DFT results

formula	space group	case	method	near-Fermi-level density of states (DOS, window half-width ≈ 0.2 eV) [states/eV per atom]
CaY3Bi4	P2/c	(010) surface, 8.8 Å film	DFT-HSE06	0.313